First-principles data

crystal, case, method, remark, result
free-standing (001) slab of monoclinic (P21/c) HfO₂ with 8 cation layers, "H₂O adsorbed on both faces, 2 per 26 Å² on each", r2SCAN on r2SCAN+rVV10 geometries, not checked against measurements; sensitive to the arrangement of H, absolute difference in E_vac between the top and bottom surfaces 0.00 eV
a free-standing (-111) film of 5 cation layers cut from monoclinic (P21/c) ZrO2, with 3 HCl taken up on each face per 44 Å² cell, r2SCAN+rVV10, not checked against measurements; sensitive to the arrangement of H, "absolute difference in E_vac between the top and bottom surfaces 0.00 eV; Δ(E_vac − E_VBM) relative to the bare film (bulk VBM, mean of the two faces) 1.61 eV"